{"compound": "Cu4ZnSn", "space_group": "F-43m", "system": "Ga substituting for Sn, 1 in 4", "method": "DFT-HSE06", "remark": "doubtful", "substitution energy E_sub [eV]": 0.35}
{"compound": "Sc₄Ru₇Ge₆", "space_group": "Im3̄m, #229", "system": "Bi_Ge, 1/12 substitution", "method": "DFT-PBEsol", "substitution energy E_sub [eV]": 1.43}
{"compound": "HfCu₄Zn₄", "space_group": "I4/mmm, #139", "system": "Ga_Zn, 1/12 substitution", "method": "DFT-HSE06", "substitution energy E_sub [eV]": -0.20}
{"compound": "In₅AlP₄Sb₂", "space_group": "P3m1, #156", "system": "Sn_Sb (site 1 of 2), 1/6 substitution", "method": "DFT-r2SCAN", "substitution energy E_sub [eV]": 0.61}